Calculated properties

| formula | space group | system | method | remark | result |
|---|---|---|---|---|---|
| amorphous Si3N4 with 4.3 NH2 and 4.3 NH per nm² | - | reaction N-[C3H7Cl2Si]* + Hf(NMe2)4 → N-Hf(NMe2)3* + [C3H7Cl2Si]NMe2 (Hf(NMe2)4 = tetrakis(dimethylamido)hafnium) at a full inhibitor layer of trichloro(propyl)silane (bound by Si(nPr)Cl3 + H* → SiC3H7Cl2* + HCl; 2.6 per nm²), 1.16 nm² cell | r2SCAN+rVV10 | not checked against measurements; from a constrained structure, not a true saddle; its edge-sharing tetrahedra may be unusually reactive; one patch of a glass that a learned potential made; the slab has a lower form | E$_{TS}$ − E(separated reactants) 4.83 eV; activation barrier from the adsorbed state 5.63 eV |
| hexagonal TaN | #187 | Ti hopping between interstitial positions | RPBE on r2SCAN geometries | not checked against measurements; a lower path may be missing | activation energy for migration within the (001) plane 2.47 eV; upper limit on the migration energy for diffusion in all three dimensions 2.84 eV; solution energy at the highest saddle point, relative to bulk Ti 12.70 eV |
| hydroxylated monoclinic HfO2(001), with 7.6 bridging OH per nm², after replacing 0.9 OH per nm² by Br | - | reaction OH(surface) + 1/2 Br2(g) → Br(surface) + 1/2 O2(g) + 1/2 H2(g), 1.05 nm² cell | HSE06//r2SCAN+rVV10 | not checked against measurements | mean reaction energy between zero coverage and this coverage 2.01 eV |
| dehydrated amorphous SiO$_2$ with strained, exposed Si sites and 1.4 free OH/nm² | - | C atom (bonded to 2 H, C and S) of intact adsorbed EtSH, surface concentration Γ = 0.69 nm⁻² | r2SCAN+rVV10 | one small patch, and a learned potential made the glass; the surface is metastable, as it has a lower form; at best metastable, as a reacted form is lower | C–H bond length 1.09 Å; C–C bond length 1.51 Å; C–S bond length 1.82 Å; height z (z = 0 at the top heavy atom of the adsorbate-free surface) 0.6 Å |